Computed values

Task: estimate the HISS result for near-interface oxygen vacancy in a-Al2O3/a-InGa3Zn2O8 (1.2 Å deep in the a-Al2O3 layer measured from interface 1, bonded to 2 Al and 1 Ga) (remark: one site in one model; shallow levels aren't counted; a nearby site is lower; a lower state of another sort isn't counted; includes a wider rearrangement of the stack; a lower structure may be missing).
Answer: energetically favored charge state with the Fermi level at the top of the valence band of amorphous InGa3Zn2O8 2 e and stable charge state at the CBM of amorphous InGa3Zn2O8 0.00 e